Simulation summary

Compound & Case & Method & Remark & Mean length of the C-Hf bonds to the surface [Å] & Mean length of the N-Hf bonds to the surface [Å] & Mean Bader charge of a molecule's largest adsorbed fragment [e] & Change in the cell's dipole moment from the uninhibited surface (positive if its positive end points outward) [e Å] \\
\hline
amorphous HfO$_2$ surface with an OH density of 6.7 nm⁻² & full inhibitor layer of pyrrole (bound by pyrrole + OH* → C4H4N* + H2O), 1.19 nm² cell, 3.3 molecules per nm² & r2SCAN+rVV10 & one patch of a glass that a learned potential made; the full layer is unfavourable at 200 °C and 100 Pa & 2.54 & 2.19 & -0.67 & -0.53 \\